DFT results

crystal & symmetry & system & functional & V/N [Å³ per atom] \\
\hline
Cd5Mg2Te7 & R3m & -2.4% uniaxial strain along [0001] & PBEsol & 33.7 \\